Simulation summary

r2SCAN meta-GGA gives Mg1 O2 Zn1 [Pna2_1, No. 33] an atomic volume of 12 A^3/atom.
r2SCAN meta-GGA gives Be1 Cd3 O4 [Pmn2_1, No. 31] a heat of formation of -1.6 eV/atom.
r2SCAN meta-GGA predicts that Co1 H2 Zr1 [Cmcm, No. 63] has an atomic volume of 10 A^3/atom.
DFT (PBEsol) gives Co1 Si4 [P4/mmm, No. 123] an atomic volume of 14 A^3/atom.
r2SCAN meta-GGA gives pseudowollastonite-type BaGeO3 [C2/c, No. 15] a hole self-trapping energy of 0.85 eV and a STH level depth of 2.07 eV.
HSE06 hybrid DFT predicts that Bi2 Ge2 S7 [P1, No. 1] has a calculated bandgap of 2.6 eV.
G0W0 with spin-orbit coupling predicts that Bi8As16O35 [P1] has a calculated bandgap of 3.1 eV.
BEEF-vdW against the same mixture relaxed again predicts that ZrRuSb [F-43m] (compare: mixture) has a BEEF-vdW decomposition energy ΔEd (compound minus competing-phase mixture) of 90 meV per atom.
r2SCAN+rVV10 gives Cs1 Ga3 Te4 [Pbam, No. 55] a magnetic moment of 0.0 μB per atom.
r2SCAN meta-GGA gives S8 Ta4 Th1 [P6_3/mmc, No. 194] a density of 7.38 g/cm3, an E_hull (compound itself excluded from the hull) of -13 meV per atom and a cohesive energy of 6.21 eV/atom.
r2SCAN meta-GGA gives Ba2 Ir1 Nb2 O9 Tl1 [R-3m, No. 166] a density of 7.56 g/cm3, an E_hull (compound itself excluded from the hull) of 100 meV per atom and a cohesive energy of 5.90 eV/atom.
r2SCAN+rVV10 gives alpha-SnSe an average surface energy γ_avg of the Wulff particle of 0.35 J m-2, a proportion of the equilibrium particle surface occupied by the dominant facet type of 32 %, an equilibrium morphology flatness of 1.13, an elongation ratio of the Wulff shape of 1.34, a sphericity of the Wulff shape of 0.89 and a formation energy of a 5-nanometer particle of -0.399 eV/atom.
r2SCAN+rVV10 predicts that In2 S1 Se2 [R3m, No. 160] has a magnetic moment of 0.0 μB per atom.
r2SCAN meta-GGA predicts that La1 O7 Sb1 Sn1 Sr1 [Imma, No. 74] has a magnetic moment of 0.0 μB per atom.
r2SCAN+U predicts that Cr1 Ni15 O32 Si7 Tl1 [Cm, No. 8] has a density of 5.66 g/cm3 and an E_hull (compound itself excluded from the hull) of 19 meV per atom.
r2SCAN meta-GGA predicts that PtGeS [Pca21] has a magnetic moment of 0.0 μB per atom.